Calculated properties

Calculations on an O atom (bonded to 1 In, 2 Ga and 1 Zn at 1.89 to 2.53 Å) in a-InGaZnO (In:Ga:Zn = 2:1:3) (defect-free quenched configuration #6) with HSE06 on r2SCAN geometries (remark: such values missed their lab check; a learned potential made the glass) yield a ¹⁷O quadrupolar coupling constant C_Q of -4.36 MHz.
With HSE06 on r2SCAN geometries, we obtain for an In atom (bonded to 6 O at 2.09 to 2.40 Å) in a-InGaZnO (In:Ga:Zn = 4:1:1) (defect-free quenched configuration #6) (remark: such values missed their lab check, which had only other elements; a learned potential made the glass) a ¹¹⁵In nuclear quadrupole coupling constant (C_Q) of 198 MHz.
With CCSD(T)//ωB97X-D3(BJ), we obtain for the reaction of gaseous SiHCl<sub>3</sub> with Si(CH<sub>3</sub>)<sub>3</sub>(N(CH<sub>3</sub>)<sub>2</sub>) to give SiHCl<sub>2</sub>N(CH<sub>3</sub>)<sub>2</sub> and SiCl(CH<sub>3</sub>)<sub>3</sub> (remark: not checked against measurements) a molar reaction enthalpy Δ<sub>r</sub>H at T = 298 K of -40.1 kJ mol⁻¹.
With PBEsol on r2SCAN+rVV10 geometries, we obtain for Ba-substituted rocksalt SrO (4 Ba_Sr per 16-f.u. cell) (one SQS supercell relaxed to zero stress, P1 symmetry, pseudocubic a ≤ b ≤ c) (remark: this method missed its lab check) a clamped-ion permittivity ε<sub>∞</sub>,a of 3.99, a high-frequency relative permittivity ε<sub>∞</sub> in the b direction of 3.99 and an optical dielectric constant along the c axis of 4.00.
With r2SCAN+rVV10, we obtain for perovskite-phase BaTiO<sub>3</sub> with Ca occupying 2 of the Ba sites and Zr occupying 2 of the Ti sites in 8 formula units (one SQS realization, zero-stress geometry, s.g. Cm) (remark: not checked against measurements; its symmetry isn't settled) a mean bond distance around Zr of 2.074 Å, a minimum bond length around Zr of 2.026 Å, an effective CN of Zr atoms of 6, a maximum Zr displacement from the ideal position of 0.09 Å and a maximum O displacement from the ideal position of 0.12 Å.
With HSE06, we obtain for an N vacancy near the interface of amorphous Al2O3 on amorphous Si3N4 (5.2 Å into the amorphous Si3N4 from interface 2, at a site bonded to 3 Si) (remark: one site in one model) a net spin moment of the cell at charge -2 of 1 Bohr magnetons, a minimum silicon–silicon separation across the vacancy in the -2 charge state of 2.28 Å and a Hirshfeld spin moment of the Si atom carrying the most spin, charge state -2 of 0.45 Bohr magnetons.
With rev-vdW-DF2//r2SCAN+rVV10, we obtain for the removal of one surface atom as TaF(g) on initially bare cubic TaN(100), after adsorbing 2.6 F per nm² (0.77 nm² cell) (remark: not checked against measurements; an upper bound; r2SCAN+rVV10's magnetism here may be an artefact; the starting surface has a lower form) a ΔE<sub>removal</sub> at the most favorable site found, with any ligands drawn from the surface of 8.26 eV.
Calculations on a surface Co atom (bonded to 9 Co, and to Ga of the adsorbate; level with the adsorbate-free surface's top heavy atom; one of 2 alike) beside intact adsorbed GaMe3 on clean Co(0001) surface (adsorbed at an areal density of 1.19/nm²) with PBEsol ΔSCF on r2SCAN+rVV10 geometries (remark: its lab check passed, but had no case like this; at best metastable, as a reacted form is lower; about the mean of a spin-split line) yield a Co 2p3/2 BE shift from the substrate signal of -0.16 eV.
With CCSD(T)//ωB97X-D3(BJ), we obtain for the homogeneous gas reaction Sn(CH<sub>3</sub>)<sub>4</sub> + CH<sub>3</sub> → Sn(CH<sub>2</sub>)(CH<sub>3</sub>)<sub>3</sub> + CH<sub>4</sub> (abstraction route) a molar reaction enthalpy Δ<sub>r</sub>H at T = 298 K of -8.7 kJ mol⁻¹.
Calculations on a single Ta adatom at a B step (with a triangular microfacet) of Ru(0001) with transition-state theory on r2SCAN+rVV10 with PBEsol's prefactor (remark: this method missed its lab check on barriers; the slab's magnetism may be an artefact) yield a Γ<sub>edge</sub> per path for hops along the step foot at 25 °C of 1.9 s⁻¹, a Γ<sub>edge</sub> per path for hops along the step foot at 100 °C of 480 s⁻¹, a Γ<sub>edge</sub> per path for hops along the step foot at 250 °C of 260000 s⁻¹ and a Γ<sub>edge</sub> per path for hops along the step foot at 400 °C of 8.7e+06 s⁻¹.
Calculations on the reaction Zn-O + H2O → Zn-OH + H-O of one molecule with one Zn-O bond in ZnSnO<sub>3</sub> in non-crystalline form (for one 2.01 Å bond chosen for a low-energy transition state, attacked Zn bonded to 4 O, leaving O bonded to 2 Sn and 1 Zn at 98° and 132° to that bond) with PBE0-D3(BJ) on r2SCAN+rVV10 geometries (remark: barely checked against measurements; a learned potential made the glass; other bonds change too; probably about 0.2 eV too low, to judge by coupled cluster on molecules; the search is unsure in glasses with a metal) yield an activation energy E<sub>a</sub> from the lowest-energy pre-reaction state at the bond of 0.48 eV.
With TASK, we obtain for interstitial O near the interface of amorphous Al2O3 on amorphous InGaZn4O7 (0.1 Å into the amorphous Al2O3 from interface 1, bonded to 2 O at charge +2, bonded to 2 Al + 3 Zn at charge -2) (remark: one site in one model; shallow levels aren't counted; includes a wider rearrangement of the stack; the defect moves or rebonds away from this site) an equilibrium charge state for E<sub>F</sub> = E<sub>VBM</sub> of a-InGaZn<sub>4</sub>O<sub>7</sub> of -1 e and a q(E<sub>F</sub> = E<sub>CBM</sub>), a-InGaZn<sub>4</sub>O<sub>7</sub> of -2 e.
With HSE06 on r2SCAN geometries, we obtain for an O atom (bonded to 1 Ga and 3 Zn; 2.62 Å from the defect) at an O vacancy holding one H (charge -1; as H on metal; the missing O was bonded to 1 Ga and 2 Zn; nearest metals Zn at 1.5 Å, Ga at 1.6 Å, Zn at 1.9 Å, Ga at 3.2 Å and Zn at 3.2 Å) in amorphous Ga-Zn-O with Ga:Zn = 1:2 (remark: such values missed their lab check; a learned potential made the glass; metals trap two of the electrons, and in HSE06 such forms are almost never as stable as charge +1) a ¹⁷O quadrupolar coupling constant C_Q of -2.21 MHz.
With r2SCAN + T-matrix and Boltzmann transport, we obtain for Ge on As's site in zinc-blende AlAs (F-43m) (charge +1, 2 unpaired electrons, no free-carrier scattering) (remark: this method missed its lab check on dopants that give free carriers; the defect's scattering is probably a little low; leaves out scattering by the defect's spin or reorientation; rough, as its electronic state depends on the k-points; sensitive to a small gap between the defect's levels) a defect density required to reduce the lattice thermal conductivity by 10% at room temperature of 3e+18 per cm³ and a defect density required to reduce the lattice thermal conductivity by 50% at room temperature of 3.9e+19 per cm³.
With ωB97M-V/SMD//B3LYP-D4 with 12 explicit outer waters and a learned potential's vibrations, we obtain for the aqueous conversion of [Mg(C3H2O4)(OH)(H2O)3]⁻ (octahedral, singlet, ligand bound by 2 carboxyl O) to [Mg(C3H2O4)(OH)(H2O)4]⁻ (octahedral, singlet, ligand bound by 1 carboxyl O) (balanced by liquid water; ligand, in any protonation state: malonate) (remark: not checked against measurements; unsure by about 10 kJ/mol) a change in standard Gibbs free energy at 25 °C of 4.0 kJ mol⁻¹.
With r2SCAN+rVV10, we obtain for the reaction CH3* + H* → CH4(g) (recombinative desorption) at the two atoms of one dimer (C-CH3 and C-H) on otherwise H-terminated diamond(001)-(2×1) surface (surface supercell of 1.01 nm²) a zero-point correction to ΔE<sub>rxn</sub>, to the separated products of -0.18 eV.
With r2SCAN+rVV10, we obtain for the reaction Si-O + HF → Si-F + H-O of one molecule with one Si-O bond in amorphous Y2Si2O7 (at one 1.67 Å bond picked as typical, with the attacked Si bonded to 4 O, and the leaving O to 2 Si at an angle of 123° to the bond) (remark: not checked against measurements; a learned potential made the glass; the search is unsure in glasses with a metal) an encounter complex energy relative to the infinitely separated molecule and glass of -1.04 eV.
Calculations on a surface Si atom (bonded to 3 N, and to Cl of the adsorbate; 0.2 Å above the adsorbate-free surface's top heavy atom) beside intact adsorbed SiCl4 on bare β-Si3N4(10-10) (coverage 0.76 per nm²) with r2SCAN ΔSCF on r2SCAN+rVV10 geometries (remark: its lab check passed, but had no case like this; at best metastable, as a reacted form is lower) yield a Si 2p3/2 BE (vs. E<sub>vac</sub> of the adsorbate-free surface, one-point calibration to experiment) of 108.29 eV, a Si 2p3/2 BE shift from the substrate signal of 0.90 eV, a Si 2p3/2 BE shift from the substrate line (initial-state part only) of 0.90 eV and a Si 2p3/2 final-state shift vs. the substrate line of 0.00 eV.
Calculations on one N2 molecule in hydrogenated silicon-rich silicon nitride (SRN, a-SiN:H, H atomic fraction 13%) represented by Si<sub>52</sub>N<sub>56</sub>H<sub>16</sub> (lowest-energy site in one cell, centered 2.54 Å from the nearest atom of the pristine glass, shortest contact N–H 2.44 Å) with rev-vdW-DF2 on r2SCAN+rVV10 geometries (remark: not checked against measurements; the glass is a bond-switching model; for the intact gas, which may also react with the glass) yield a dissolution energy (referenced to the free gas, negative if favorable) of -0.15 eV.
Calculations on cleavage fracture on (0001) planes in hexagonal molybdenum monocarbide (P-6m2) (isostructural with WC, split between atomic planes initially 1.41 Å apart, exposing Mo on one face and C on the opposite face) with r2SCAN (remark: not checked against measurements) yield a relaxed work of separation W<sub>sep</sub> in the 1×1 surface cell (both surfaces combined) of 9.38 J/m^2, an ideal work of separation W<sub>sep</sub> to create two unrelaxed surfaces of 11.64 J/m^2, a peak tensile stress in unrelaxed cleavage of 88.2 GPa, an opening δ at σ<sub>max</sub> of 0.56 Å and a rigid separation energy per cut bond of 1.78 eV.
Calculations on an O atom (bonded to 1 In and 3 Zn; 3.49 Å from the defect) at an O vacancy holding one H (charge -1; as H on metal; the missing O was bonded to 1 In and 2 Zn; nearest metals Zn at 1.7 Å, In at 1.9 Å, Zn at 2.0 Å, Zn at 3.1 Å and Zn at 3.4 Å) in amorphous In-Zn oxide (In:Zn = 1:1) with HSE06 on r2SCAN geometries (remark: such values missed their lab check; a learned potential made the glass; it may ionize in a larger cell; metals trap two of the electrons, and in HSE06 such forms are almost never as stable as charge +1) yield a ¹⁷O quadrupolar coupling constant C_Q of 3.33 MHz.
Calculations on the ligand transfer Cl* + Zn(CH3)2 → CH3* + ZnCl(CH3), which hands CH3 to a top Hf atom (originally bonded to 4 O and 3 Cl) on Cl-terminated m-HfO<sub>2</sub>(-111) (9.2 Cl nm⁻²) (cell area 1.31 nm²) with r2SCAN+rVV10 (remark: not checked against measurements; a far lower form of the product probably exists; includes the strain of a crowded layer; the product has a lower form) yield an overall reaction energy, separated reactants to separated products of 1.45 eV and a ΔE<sub>des</sub> of the gaseous product of 0.96 eV.
Calculations on the reaction O-H* + B(OEt)3 → O-B(OEt)2* + EtOH (first ligand exchange) on α-Al<sub>2</sub>O<sub>3</sub>(0001) hydroxylated to 15.3 bridging OH/nm² (simulation cell of area 1.37 nm²) with HSE06-D3(BJ)//r2SCAN+rVV10 yield a post-reaction slab LUMO (vs. vacuum, any volatile product removed) of -0.56 eV.
Calculations on vacancy-mediated migration of germanium in hexagonal niobium nitride (P-6m2) (substitutional on the N site, paired with V_N) with RPBE on r2SCAN geometries (remark: not checked against measurements; a structure wasn't relaxed in its final electronic state; activation energies built on it missed their lab check) yield a migration barrier within the (001) plane of 3.51 eV, an upper-bound activation energy for migration in three dimensions of 5.32 eV and a highest saddle-point energy for solute jumps, relative to the most stable solute–vacancy pair of 2.79 eV.
Calculations on the aqueous oxidation of the Si-H bond of Si(OH)-H on an edge of a ten-atom cage cut from silicon and capped with H, as on a (100) face (a cluster model of silicon) by H2O2 with F⁻ (multi-step oxidation pathway, 3 extra explicit waters, 1 mol L⁻¹ pre-associated etchant) with PBE0-D3(BJ)/SMD//B3LYP-D4 (remark: this method missed its lab check) yield a Gibbs free energy of association of the separated reactants into the reactant complex at 25 °C of 5.9 kJ mol⁻¹, a ΔG at 25 °C from the separated reactants to the first transition state (Si–O bond formation with hydrogen transfer) of 50.6 kJ mol⁻¹, a G(adduct intermediate) − G(separated reactants) at 25 °C of 51.4 kJ mol⁻¹, a Gibbs free energy change from the separate reactants to transition state 2 (O–H bond formation, Si–H and O–O bond rupture, H transfer) at 25 °C of 77.0 kJ mol⁻¹ and a ΔG<sub>PC</sub> relative to isolated reactants (T = 25 °C) of -431.2 kJ mol⁻¹.
With HSE06 ΔSCF on r2SCAN+rVV10 geometries, we obtain for a surface Al atom (bonded to 3 N; 1.9 Å below the adsorbate-free surface's top heavy atom) beside intact adsorbed ZnEt2 on F-covered AlN(0001) (3 F per 4 topmost Al) (adsorbed at an areal density of 1.00/nm²) (remark: its lab check passed, but had no case like this; the slab has an unscreened polarization field; the slab's own field lowers the top's lines by roughly 0.55 eV against the substrate's; its calibration, in a metal, may not carry over; at best metastable, as a reacted form is lower; a bond of the surface opens) an Al 2p3/2 BE (vs. E<sub>vac</sub> of the adsorbate-free surface, one-point calibration to experiment) of 80.81 eV.
Calculations on the etch step Br2(g) → Br (on 1 In) + Br (on 1 P) (Br2 breaking its Br-Br bond) on clean InP(110) (cell area 1.47 nm²) with transition-state theory on rev-vdW-DF2//r2SCAN+rVV10 (remark: not checked against measurements; the saddle may be that of another motion) yield a log10 of the unimolecular rate constant in s⁻¹ at 25 °C, adsorbed state to transition state of 10.6, a log10 of the unimolecular rate constant in s⁻¹ at 250 °C, adsorbed state to transition state of 11.3 and a log10 of the unimolecular rate constant in s⁻¹ at 600 °C, adsorbed state to transition state of 11.7.
Calculations on an O atom (bonded to H, and to Si of the surface) of intact adsorbed OH on Si(100)-(2×1), with one H on each dimer atom (coverage 0.85 per nm²) with PBEsol ΔSCF on r2SCAN+rVV10 geometries (remark: not checked against measurements; a bond of the surface opens) yield an O 1s core-level shift with respect to O bound to 2 H atoms in gaseous H<sub>2</sub>O of -3.12 eV.
With HSE06, we obtain for nickel at the lanthanum position (NiLa) in A-lanthana (total magnetization (μB): 2 for q = -1, 1 for q = -2, metastable minimum for q = -2) (remark: it has rearranged away from the named sites) a ΔQ in the one-dimensional configuration coordinate diagram (-1/-2) of 7.80 amu^½ Å and a max. atomic displacement, -1/-2 of 0.87 Å.
Calculations on osmium at the silicon position (OsSi) in orthorhombic dinickel silicide (Pnma) (chemical-potential range limited by precipitation of the pure elements or by vacancies forming spontaneously, without other compounds as competing phases) with optB86b-vdW on r2SCAN geometries (remark: not checked against measurements) yield a heat of solution of bulk osmium at the Ni-rich limit of 1.79 eV and a heat of solution of bulk osmium at the Si-rich limit of 3.40 eV.
With RPBE//rev-vdW-DF2, we obtain for the elementary step CC(O)CCHO* + O* → CC(O)CCO* + OH* on Ir(100) (remark: a much lower path may exist) a barrier height from the separately adsorbed reactants of 1.17 eV.
With RPBE, we obtain for Ni diffusion in Cu (bulk) (remark: the same calculation in r2SCAN missed its lab check) a vacancy-mediated migration barrier of substitutional Ni on Cu sites, as an Ni–vacancy pair of 0.99 eV.